Computed values

Q: What does r2SCAN + SOC give for monoclinic Au4 Ca5 [No. 14] (at the r2SCAN equilibrium geometry, lattice constants ordered c < a < b)?
A: The ρ×λ figure of merit (constant mean free path, from the isotropic average of the conductivity tensor) is 33.0 ×10⁻¹⁶ Ω m².

Task: estimate the binary-encounter-Bethe (BEB) theory on Hartree-Fock orbitals with an ωB97M-V threshold result for gaseous HfCp2Cl (name: chlorobis(cyclopentadienyl)hafnium) (remark: not checked against measurements; Hartree-Fock's electronic state may differ from DFT's).
Answer: total ionization cross section at an incident electron energy of 50 eV 27.7 Å², total ionization cross section at an incident electron energy of 70 eV 29.0 Å², total ionization cross section at an incident electron energy of 100 eV 28.0 Å², total ionization cross section at an incident electron energy of 200 eV 22.0 Å², total ionization cross section at an incident electron energy of 500 eV 12.8 Å² and total ionization cross section at an incident electron energy of 1000 eV 7.74 Å²

Q: What does PBEsol ΔSCF on r2SCAN+rVV10 geometries give for a C atom (in a molecule with no bond to the surface; bonded to 2 H and 2 C; one of 2 alike) of intact adsorbed trimethyl(pyrrolidino)silane on amorphous SiO2 with 4.1 OH per nm² (coverage 0.69 per nm²) (remark: its lab check passed, but had no case like this; one small patch, and a learned potential made the glass; the surface is metastable, as it has a lower form; at best metastable, as a reacted form is lower)?
A: The binding energy Eb of the carbon 1s level with respect to the vacuum level of the surface without adsorbates (calibrated to one measured line) is 290.16 eV.

Q: What does DFT (r2SCAN) give for an extra Cd atom in organosilicate glass (SiCOH) with CH2 as a quarter of its bridges (charge +2, mean over cells' lowest sites) (remark: this method missed its lab check; the glass is a bond-switching model)?
A: The first-neighbour distance of the Cd atom is 2.29 Å.

Task: estimate the rev-vdW-DF2 result for one Li atom on a free-standing 1H-NbS₂ monolayer with a top-bottom S vacancy pair at the closest possible separation (adsorbed state, 46-atom supercell of the sheet).
Answer: Φ (atom side) 5.37 eV

Q: What does DFT (r2SCAN) give for an In atom (with a share of the trapped electrons; neighbours O at 2.13, 2.19, 2.21 and 2.34 Å; nearest metal Ga at 2.72 Å; 2.93 Å from the defect) at interstitial H (charge -1; as a hydroxyl; nearest metals Zn at 2.4 Å, In at 2.5 Å, In at 2.5 Å, In at 2.6 Å and In at 2.9 Å) in amorphous InGaZnO_x (In/Ga/Zn molar ratio 2/3/1) (remark: not checked against measurements; a learned potential made the glass; metals trap two of the electrons, and in HSE06 such forms are almost never as stable as charge +1; includes a lasting rearrangement of the glass; without the cell's charged background, about 0.2 eV higher per unit of positive charge; with the core hole its sign may differ)?
A: The initial-state In 1s core-level binding energy shift relative to the In average in the defect-free film is 0.12 eV and the initial-state In 1s core-level shift (CLS) from the same atom's binding energy in the pristine structure is 0.15 eV.

Task: estimate the r2SCAN+rVV10 result for isolated Sn atom on free-standing monolayer octahedral (1T) PtSe₂ with one Pt site vacant (remark: this method missed its lab check; may not be converged; the atom pulls one of the sheet's from its place).
Answer: saddle-point energy for passing through, measured from the free-atom limit -2.79 eV, transition-state energy for passing through the sheet, relative to bulk Sn 0.60 eV and transition-state energy of through-layer migration, adatom on the pristine layer as reference -1.16 eV

Task: estimate the r2SCAN+rVV10 result for a slab model of the cubic HfO₂ (111) surface (Fm-3m, free-standing, 5 cation layers) (H₂O uptake: 2 per 44 Å² per face) (remark: not checked against measurements; the film left that phase as it relaxed, and what it became depends on the search).
Answer: surface excess energy per unit area relative to the parent crystal and gaseous H₂O at 0 K, averaged over both sides 0.114 J/m^2 and total energy referenced to the bulk monoclinic (P21/c) crystal and isolated H₂O molecules at T = 0 K 234.4 meV per cation

Task: estimate the DFT (r2SCAN) result for an O atom (neighbours Zn at 2.06 Å (which has 4 O), In at 2.11 Å (5 O), In at 2.15 Å (5 O), In at 2.24 Å (6 O); 2.32 Å from the defect) at an O vacancy (charge +2; the missing O was bonded to 2 In, 1 Ga and 1 Zn; nearest metals In at 2.3 Å, In at 2.3 Å, Zn at 2.5 Å, Ga at 2.9 Å and Ga at 3.2 Å) in amorphous InGaZnO4 (remark: such values missed their lab check; a learned potential made the glass; the sign means little, as η is near 1).
Answer: ¹⁷O quadrupolar coupling constant C_Q -2.03 MHz and EFG tensor asymmetry 0.83

Q: What does optB88-vdW//PBE0-D3(BJ) give for the gas-phase reaction Al(CH3CH(CH2)CH3)2I → AlH(CH3CH(CH2)CH3)I + CH3C(CH2)CH3 (remark: the same calculation in ωB97M-V missed its lab check on main-group barriers; the saddle lies below the separated products)?
A: The activation enthalpy ΔH‡ at 298 K, one step is 87.9 kJ/mol.

Q: What does DFT (r2SCAN) give for slip by 1/2[11̄0] on the (111) plane in cubic Si (elemental silicon) [No. 227] (shuffle-set slip) (remark: not checked against measurements)?
A: The unstable SFE with out-of-plane relaxation only is 1842 mJ/m², the u_max/u_slip on the γ-line, with relaxation only perpendicular to the slip plane is 0.5 and the maximum restoring stress, relaxation along the plane normal only is 16.52 GPa.

Q: What does r2SCAN-D4//ωB97X-D3(BJ) give for the gas-phase dissociative ionization e⁻ + ZnHCl → ZnCl + H⁺ + 2 e⁻ (remark: not checked against measurements)?
A: The thermochemical reaction threshold ΔE(0 K) is 16.94 eV.

Task: estimate the r2SCAN+rVV10 with PBEsol's Born charges and ε∞ result for the perovskite phase of NaNbO₃ (stress-free, space group Cc, pseudocubic axes a ≤ b ≤ c, single domain at 0 K and fixed strain) (remark: this method missed its lab check; functionals give different space groups; the cell is polar, so this may be a frozen ferroelectric's response).
Answer: static relative permittivity εr (lowest principal value) 34.1, median eigenvalue of the static permittivity tensor εs 45.1 and largest eigenvalue of the static dielectric tensor 46.6

Q: What does LAK on r2SCAN geometries give for an O atom (bonded to 4 Zn; 3.86 Å from the defect) at interstitial H (charge -1; as a hydroxyl; nearest metals Zn at 2.3 Å, Zn at 2.4 Å, Zn at 2.4 Å, Zn at 2.5 Å and In at 2.8 Å) in a-In-Zn-O (cation ratio In:Zn = 1:5) (remark: such values missed their lab check; a learned potential made the glass; it may ionize in a larger cell; metals trap two of the electrons, and in HSE06 such forms are almost never as stable as charge +1)?
A: The ¹⁷O quadrupolar coupling constant C_Q is 2.40 MHz.

Task: estimate the RPBE on r2SCAN geometries result for substitutional Be on the Ir site at the (111) intrinsic stacking fault in cubic Ir (iridium) [No. 225] (remark: not checked against measurements).
Answer: segregation energy at the site closest to the fault plane (negative = bound) -0.301 eV

Task: estimate the DFT (r2SCAN) result for interstitial molecular O₂ in amorphous indium gallium oxide (In:Ga = 1:2) (charge -2, as a peroxide ion, with O bonded to Ga at 1.90 Å, In at 2.22 Å, In at 2.39 Å, and O bonded to In at 2.18 Å, In at 2.25 Å) (remark: a learned potential made the glass).
Answer: O–O bond distance 1.496 Å, highest harmonic wavenumber of the defect with the host atoms frozen 892 1/cm and average Bader charge of those O atoms -0.73 e